{"compound": "Pt2Cu3Au2", "space_group": "C2/m", "method": "DFT-r2SCAN", "C46 [GPa]": -5.5}
{"compound": "Sr2NiAuIn4", "space_group": "Amm2", "method": "DFT-r2SCAN", "modulus of elasticity in shear [GPa]": 26.8, "E [GPa]": 68.2, "ν": 0.27, "theoretical density [g/cm3]": 7.44, "inverse volume compressibility [GPa]": 47.5, "A^U": 0.81}
{"compound": "Rb4AgAuSb2", "space_group": "C2/m", "system": "121Sb Mössbauer effect", "method": "r2SCAN+rVV10", "Sb Mössbauer isomer shift with respect to InSb [mm/s]": 1.05, "antimony nuclear quadrupole coupling e²Qq [mm/s]": 5.10, "electric field gradient (EFG) V_zz at antimony nuclei [×10²¹ V/m²]": -11.6, "quadrupole asymmetry parameter for antimony": 0.71}
{"compound": "Pr3NbO4Cl6", "space_group": "P63/m", "method": "DFT-r2SCAN", "electron occupation of the 5d subshell per praseodymium atom": 1.2, "centre of gravity of the occupied Pr 5d states with respect to the top of the valence band [eV]": -2.26, "electron occupation of the 4d subshell per niobium atom": 2.5, "centre of gravity of the occupied Nb 4d states with respect to the top of the valence band [eV]": -3.53, "electron occupation of the 2p subshell per oxygen atom": 4.8, "centre of gravity of the occupied O 2p states with respect to the top of the valence band [eV]": -2.10}
{"compound": "NbRu5Ga4", "space_group": "P4/mmm", "method": "DFT-r2SCAN", "electron occupation of the 4p subshell per gallium atom": 2.0, "Ga 4p-band center vs. E_F (occupied states) [eV]": -3.96}
{"compound": "Ca2PdPt2", "space_group": "Immm", "method": "DFT-r2SCAN", "ω_p [eV]": 3.50, "Fermi-surface rms average of v_F [×10⁵ m/s]": 5.12, "bulk resistivity × electron mean free path [×10⁻¹⁶ Ω m²]": 22.7, "lowest plasma frequency ω_p [eV]": 2.83, "max. plasma freq. [eV]": 3.81, "resistivity scaling figure of merit ρλ for the best axis [×10⁻¹⁶ Ω m²]": 17.3}
{"compound": "Sr2SnSbAs", "space_group": "P21/m", "method": "r2SCAN+rVV10", "Pugh's ductility index (B/G)": 2.36, "longitudinal speed of sound [km/s]": 3.36, "transverse speed of sound [km/s]": 1.75, "average sound speed v_avg [km/s]": 1.96, "Debye temperature θ_D [K]": 180, "minimum phonon thermal conductivity [W m-1 K-1]": 0.36}
{"compound": "YNi2GeSi", "space_group": "I4mm", "method": "DFT-r2SCAN", "mean atoms-in-molecules (AIM) charge on Y [e]": 1.74, "mean atoms-in-molecules (AIM) charge on Ni [e]": -0.50, "mean atoms-in-molecules (AIM) charge on Ge [e]": -0.60, "mean atoms-in-molecules (AIM) charge on Si [e]": -0.14}
{"compound": "MgTiNb", "space_group": "P4/nmm", "method": "DFT-r2SCAN", "V/N [Å^3/atom]": 19.2}
{"compound": "BaInAmO4", "space_group": "P21/c", "method": "DFT-r2SCAN", "size of the spin moment per americium atom with spin-orbit interaction included [μB]": 5.09, "spin contribution to the total magnetic moment with SOC [μB per formula unit]": 5.83}
{"compound": "ordered Ta0.5Nb0.5Te2", "space_group": "P-6m2", "method": "r2SCAN+rVV10", "optical absorption per unit volume of a small spherical particle in water between 400 and 700 nm [μm²/μm³]": 6.9, "optical absorption per unit volume of a small spherical particle in water between 700 and 1350 nm [μm²/μm³]": 3.2}
{"compound": "SrAg6Al4", "space_group": "P-6m2", "method": "DFT-r2SCAN", "V/N [Å^3/atom]": 19.1}
{"compound": "ordered Ge0.4375Si0.5625", "space_group": "P1", "method": "DFT-r2SCAN", "modulus of elasticity in shear [GPa]": 63.7, "E [GPa]": 153, "ν": 0.20, "theoretical density [g/cm3]": 3.73, "inverse volume compressibility [GPa]": 86.0, "A^U": 0.26}
{"compound": "LaPd2PtSi", "space_group": "P4mm", "method": "DFT-r2SCAN", "density of states at the Fermi level with spin-orbit coupling [per eV per atom]": 0.55}
{"compound": "La3RhSn", "space_group": "Amm2", "method": "DFT-r2SCAN", "electric field gradient (EFG) V_zz at rhodium nuclei [×10²¹ V/m²]": 18.8, "quadrupole asymmetry parameter for rhodium": 0.54, "electric field gradient (EFG) V_zz at tin nuclei [×10²¹ V/m²]": -2.63, "quadrupole asymmetry parameter for tin": 0.58}
{"compound": "C15 YFe2", "space_group": "Fd-3m", "method": "DFT-r2SCAN", "relative change in magnetic moment per unit volumetric strain, (dM/M)/(dV/V)": 0.88, "inverse volume compressibility [GPa]": 93.8}